Simulation summary

According to HSE06 with spin–orbit coupling, the In0.4375Ga0.5625As0.5Sb0.5/In0.9375Al0.0625As0.8125Sb0.1875 heterojunction on GaSb(110) has a conduction band offset of In0.9375Al0.0625As0.8125Sb0.1875 with respect to In0.4375Ga0.5625As0.5Sb0.5 of -0.197 eV, a valence band offset of In0.4375Ga0.5625As0.5Sb0.5 with respect to In0.9375Al0.0625As0.8125Sb0.1875 of 0.212 eV, a calculated E_g(In0.4375Ga0.5625As0.5Sb0.5) of 0.252 eV and a calculated E_g(In0.9375Al0.0625As0.8125Sb0.1875) of 0.266 eV. At the HSE06 with spin–orbit coupling level, Ge/Si0.40625Ge0.59375 on Si0.5Ge0.5(110) shows a conduction band offset of Si0.40625Ge0.59375 with respect to Ge of -0.0550 eV, a valence band offset of Ge with respect to Si0.40625Ge0.59375 of 0.432 eV, a calculated E_g(Ge) of 0.548 eV and a calculated E_g(Si0.40625Ge0.59375) of 0.925 eV. At the HSE06 with spin–orbit coupling level, InAs0.4375Sb0.5625/In0.75Al0.25Sb on InP0.125Sb0.875(001) (remark: a layer has next to no gap) shows a conduction band offset of In0.75Al0.25Sb with respect to InAs0.4375Sb0.5625 of 0.662 eV, a valence band offset of InAs0.4375Sb0.5625 with respect to In0.75Al0.25Sb of -0.0150 eV, a calculated E_g(InAs0.4375Sb0.5625) of -0.134 eV and a calculated E_g(In0.75Al0.25Sb) of 0.514 eV. At the HSE06 with spin–orbit coupling level, In0.3125Al0.375Ga0.3125As/In0.25Al0.75As0.8125P0.1875 on InP(001) shows a conduction band offset of In0.25Al0.75As0.8125P0.1875 with respect to In0.3125Al0.375Ga0.3125As of 0.293 eV, a valence band offset of In0.3125Al0.375Ga0.3125As with respect to In0.25Al0.75As0.8125P0.1875 of 0.224 eV, a calculated E_g(In0.3125Al0.375Ga0.3125As) of 1.18 eV and a calculated E_g(In0.25Al0.75As0.8125P0.1875) of 1.70 eV. At the a dielectric-dependent hybrid with spin–orbit coupling level, the La0.5Bi0.5Sc0.75In0.25O3/BaSn0.25Ti0.75O3 heterojunction on NdScO3(001) (remark: this method failed a lab check: barrier for electrons) shows a conduction band offset of BaSn0.25Ti0.75O3 with respect to La0.5Bi0.5Sc0.75In0.25O3 of -1.32 eV. According to a dielectric-dependent hybrid with spin–orbit coupling, the KTa0.5Nb0.5O3/CaZrO3 heterojunction on SrZrO3(001) (remark: this method failed a lab check: barrier for electrons) has a conduction band offset of CaZrO3 with respect to KTa0.5Nb0.5O3 of 2.28 eV. According to HSE06 with spin–orbit coupling, the ZnSe/ZnS0.125Se0.5Te0.375 heterojunction on ZnSe(110) has a conduction band offset of ZnS0.125Se0.5Te0.375 with respect to ZnSe of 0.267 eV, a valence band offset of ZnSe with respect to ZnS0.125Se0.5Te0.375 of -0.610 eV, a calculated E_g(ZnSe) of 2.32 eV and a calculated E_g(ZnS0.125Se0.5Te0.375) of 1.98 eV. According to HSE06 with spin–orbit coupling, the GaSb/InAs0.9375Sb0.0625 heterojunction on GaSb(001) has a conduction band offset of InAs0.9375Sb0.0625 with respect to GaSb of -0.877 eV, a valence band offset of GaSb with respect to InAs0.9375Sb0.0625 of 0.496 eV, a calculated E_g(GaSb) of 0.589 eV and a calculated E_g(InAs0.9375Sb0.0625) of 0.208 eV.